First-principles data

When lanthanum and tungsten co-doped HfO2, monoclinic P21/c polymorph, 12.5% and 6.25% of cation sites respectively (fully relaxed Hf26La4W2O64 supercell, one special quasi-random structure) is calculated with r²SCAN+rVV10 (remark: not checked against measurements; the monoclinic phase is strongly distorted), the pseudocubic short-axis length is 5.129 angstrom, the intermediate pseudocubic lattice parameter is 5.196 angstrom and the longest pseudocubic lattice parameter is 5.467 angstrom.
We ran r2SCAN on tetragonal (P42/nmc) Hf0.5Zr0.5O2:Sb with Sb at a cation-site fraction of 12.5% and compensating V_O at an O-site fraction of 3.12% (fully relaxed Hf14Zr14Sb4O62 supercell, one special quasi-random structure) (remark: not checked against measurements; the tetragonal cell is distorted, and is tetragonal only on average) and found that its pseudocubic short-axis length is 5.091 angstrom, its intermediate pseudocubic lattice parameter is 5.130 angstrom and its longest pseudocubic lattice parameter is 5.257 angstrom.
We ran PBEsol on monoclinic (P21/c) ZrO2 with Ge on 18.8% of the cation sites (stress-free, one quasi-random Zr26Ge6O64 cell) (remark: not checked against measurements; the monoclinic phase is strongly distorted) and found that its pseudocubic short-axis length is 5.071 angstrom, its intermediate pseudocubic lattice parameter is 5.077 angstrom and its longest pseudocubic lattice parameter is 5.361 angstrom.
We ran r2SCAN on antipolar orthorhombic HfO2 (Pbca) with 3.12% of the cations replaced by La and 1.56% of the anions by F (fully relaxed Hf31LaO63F supercell, one special quasi-random structure) (remark: not checked against measurements) and found that its pseudocubic short-axis length is 5.032 angstrom, its intermediate pseudocubic lattice parameter is 5.087 angstrom and its longest pseudocubic lattice parameter is 5.244 angstrom.
When tetragonal (P42/nmc) ZrO2:Gd with Gd at a cation-site fraction of 12.5% and compensating V_O at an O-site fraction of 3.12% (coherent with the (111) plane of the polar phase at 0% biaxial strain, in its own most stable orientation, one SQS supercell (Zr28Gd4O62)) is calculated with PBEsol (remark: not checked against measurements; the tetragonal cell is distorted, and is tetragonal only on average), the pseudocubic short-axis length is 5.144 angstrom, the intermediate pseudocubic lattice parameter is 5.148 angstrom and the longest pseudocubic lattice parameter is 5.151 angstrom.
We ran r²SCAN+rVV10 on the monoclinic polymorph of HfO2 (space group P21/c) (+2% biaxial strain relative to the polar phase's (011) plane, lowest-energy orientation for this phase) (remark: not checked against measurements) and found that its pseudocubic short-axis length is 4.895 angstrom, its intermediate pseudocubic lattice parameter is 5.012 angstrom and its longest pseudocubic lattice parameter is 5.336 angstrom.
We ran LDA on tetragonal (P42/nmc) Hf0.5Zr0.5O2:Ni with Ni at a cation-site fraction of 6.25% and compensating V_O at an O-site fraction of 3.12% (fully relaxed Hf15Zr15Ni2O62 supercell, one special quasi-random structure) (remark: not checked against measurements) and found that its pseudocubic short-axis length is 5.008 angstrom, its intermediate pseudocubic lattice parameter is 5.018 angstrom and its longest pseudocubic lattice parameter is 5.083 angstrom.
We ran LDA on antipolar orthorhombic (Pbca) HfO2 with Al on 6.25% of the cation sites and compensating vacancies on 1.56% of the O sites (clamped to the polar phase's (111) plane at +1% biaxial strain, in its own lowest orientation, one quasi-random Hf30Al2O63 cell) (remark: not checked against measurements) and found that its pseudocubic short-axis length is 4.967 angstrom, its intermediate pseudocubic lattice parameter is 4.992 angstrom and its longest pseudocubic lattice parameter is 5.169 angstrom.
When Hf0.5Zr0.5O2:Y (6.25 cat%) in the monoclinic P21/c phase with compensating V_O on 1.56% of sites (coherent with the (111) plane of the polar phase at 0% biaxial strain, in its own most stable orientation, one SQS supercell (Hf15Zr15Y2O63)) is calculated with r2SCAN (remark: not checked against measurements; the monoclinic phase is strongly distorted), the pseudocubic short-axis length is 5.108 angstrom, the intermediate pseudocubic lattice parameter is 5.205 angstrom and the longest pseudocubic lattice parameter is 5.409 angstrom.
We ran PBEsol on P21/c Hf0.5Zr0.5O2 with N substituting on 3.12% of anion sites, charge-balanced by O vacancies at 1.56% site concentration (fully relaxed Hf16Zr16O61N2 supercell, one special quasi-random structure) (remark: not checked against measurements) and found that its pseudocubic short-axis length is 5.122 angstrom, its intermediate pseudocubic lattice parameter is 5.190 angstrom and its longest pseudocubic lattice parameter is 5.290 angstrom.
When HfO2:Gd (6.25 cat%) in the monoclinic P21/c phase with compensating V_O on 1.56% of sites (coherent with the (001) plane of the polar phase at +1% biaxial strain, in its own most stable orientation, one SQS supercell (Hf30Gd2O63)) is calculated with PBEsol (remark: not checked against measurements), the pseudocubic short-axis length is 5.086 angstrom, the intermediate pseudocubic lattice parameter is 5.254 angstrom and the longest pseudocubic lattice parameter is 5.299 angstrom.
When lanthanum and tungsten co-doped Hf0.5Zr0.5O2, monoclinic P21/c polymorph, 12.5% and 6.25% of cation sites respectively (fully relaxed Hf13Zr13La4W2O64 supercell, one special quasi-random structure) is calculated with r2SCAN (remark: not checked against measurements; the monoclinic phase is strongly distorted), the pseudocubic short-axis length is 5.162 angstrom, the intermediate pseudocubic lattice parameter is 5.227 angstrom and the longest pseudocubic lattice parameter is 5.495 angstrom.
When HfO2:Ca (3.12 cat%) in the monoclinic P21/c phase with compensating V_O on 1.56% of sites (coherent with the (001) plane of the polar phase at +2% biaxial strain, in its own most stable orientation, one SQS supercell (Hf31CaO63)) is calculated with LDA (remark: not checked against measurements), the pseudocubic short-axis length is 5.080 angstrom, the intermediate pseudocubic lattice parameter is 5.084 angstrom and the longest pseudocubic lattice parameter is 5.289 angstrom.
When tetragonal (P42/nmc) Hf0.5Zr0.5O2 co-doped with Al on 12.5% and Ge on 6.25% of the cation sites, with compensating vacancies on 3.12% of the O sites (fully relaxed Hf13Zr13Al4Ge2O62 supercell, one special quasi-random structure) is calculated with r²SCAN+rVV10 (remark: not checked against measurements; the tetragonal cell is distorted, and is tetragonal only on average), the pseudocubic short-axis length is 5.018 angstrom, the intermediate pseudocubic lattice parameter is 5.021 angstrom and the longest pseudocubic lattice parameter is 5.179 angstrom.
We ran r2SCAN on ZrO2:Cr (6.25 cat%) in the monoclinic P21/c phase with compensating V_O on 1.56% of sites (fully relaxed Zr30Cr2O63 supercell, one special quasi-random structure) (remark: not checked against measurements) and found that its pseudocubic short-axis length is 5.149 angstrom, its intermediate pseudocubic lattice parameter is 5.189 angstrom and its longest pseudocubic lattice parameter is 5.340 angstrom.
When tetragonal (P42/nmc) ZrO2 with In on 6.25% of the cation sites and compensating vacancies on 1.56% of the O sites (clamped to the polar phase's (001) plane at 0% biaxial strain, in its own lowest orientation, one quasi-random Zr30In2O63 cell) is calculated with LDA (remark: not checked against measurements), the pseudocubic short-axis length is 5.025 angstrom, the intermediate pseudocubic lattice parameter is 5.027 angstrom and the longest pseudocubic lattice parameter is 5.212 angstrom.
When antipolar orthorhombic (Pbca) HfO2 doped with 6.25 cat.% Si (coherent with the (111) plane of the polar phase at +1% biaxial strain, in its own most stable orientation, one SQS supercell (Hf30Si2O64)) is calculated with r2SCAN (remark: not checked against measurements), the pseudocubic short-axis length is 5.029 angstrom, the intermediate pseudocubic lattice parameter is 5.072 angstrom and the longest pseudocubic lattice parameter is 5.232 angstrom.
We ran LDA on P42/nmc tetragonal Hf0.5Zr0.5O2 containing 6.25% silicon on the metal sites (coherent with the (001) plane of the polar phase at +2% biaxial strain, in its own most stable orientation, one SQS supercell (Hf15Zr15Si2O64)) (remark: not checked against measurements; the tetragonal cell is distorted, and is tetragonal only on average) and found that its pseudocubic short-axis length is 4.952 angstrom, its intermediate pseudocubic lattice parameter is 5.079 angstrom and its longest pseudocubic lattice parameter is 5.331 angstrom.
We ran r²SCAN+rVV10 on monoclinic (P21/c) ZrO2 with Ba on 6.25% of the cation sites and compensating vacancies on 3.12% of the O sites (clamped to the polar phase's (001) plane at -2% biaxial strain, in its own lowest orientation, one quasi-random Zr30Ba2O62 cell) (remark: not checked against measurements) and found that its pseudocubic short-axis length is 4.955 angstrom, its intermediate pseudocubic lattice parameter is 5.209 angstrom and its longest pseudocubic lattice parameter is 5.373 angstrom.
When scandium and niobium co-doped Hf0.5Zr0.5O2, monoclinic P21/c polymorph, 12.5% and 12.5% of cation sites respectively (fully relaxed Hf12Zr12Sc4Nb4O64 supercell, one special quasi-random structure) is calculated with HSE06 (remark: not checked against measurements), the pseudocubic short-axis length is 5.109 angstrom, the intermediate pseudocubic lattice parameter is 5.157 angstrom and the longest pseudocubic lattice parameter is 5.292 angstrom.
We ran PBEsol on Pca2₁ ZrO2 (+1% biaxial strain relative to the polar phase's (111) plane, lowest-energy orientation for this phase) (remark: not checked against measurements) and found that its pseudocubic short-axis length is 5.070 angstrom, its intermediate pseudocubic lattice parameter is 5.086 angstrom and its longest pseudocubic lattice parameter is 5.281 angstrom.
We ran r2SCAN on Al,Y-codoped m-Hf0.5Zr0.5O2 (P21/c), 6.25% Al and 6.25% Y per cation site, compensating V_O on 3.12% of O sites (fully relaxed Hf14Zr14Al2Y2O62 supercell, one special quasi-random structure) (remark: not checked against measurements) and found that its pseudocubic short-axis length is 5.163 angstrom, its intermediate pseudocubic lattice parameter is 5.186 angstrom and its longest pseudocubic lattice parameter is 5.308 angstrom.
We ran r²SCAN+rVV10 on HfO2:Er (6.25 cat%) in the monoclinic P21/c phase with compensating V_O on 1.56% of sites (coherent with the (111) plane of the polar phase at -2% biaxial strain, in its own most stable orientation, one SQS supercell (Hf30Er2O63)) (remark: not checked against measurements; the monoclinic phase is strongly distorted) and found that its pseudocubic short-axis length is 5.057 angstrom, its intermediate pseudocubic lattice parameter is 5.137 angstrom and its longest pseudocubic lattice parameter is 5.314 angstrom.
When the non-polar Pbcn phase of ZrO2 with 12.5% of the cations replaced by Sc and 12.5% by Ta (fully relaxed Zr24Sc4Ta4O64 supercell, one special quasi-random structure) is calculated with PBEsol (remark: not checked against measurements), the pseudocubic short-axis length is 4.932 angstrom, the intermediate pseudocubic lattice parameter is 5.185 angstrom and the longest pseudocubic lattice parameter is 5.681 angstrom.